DFT results

At the r2SCAN level, manganese molybdenum nitride (MnMo2N3) [P6_3/mcm] shows a maximum magnetic moment on an individual atom of 3.85 μB, a μ_0M of 0.63 T and a spin polarization ratio at the Fermi energy (absolute value) of 19 %. At the r2SCAN level, ε-Fe5Al8 (remark: the magnetic order is undecided) shows a maximum magnetic moment on an individual atom of 2.18 μB and a spin polarization ratio at the Fermi energy (absolute value) of 16 %.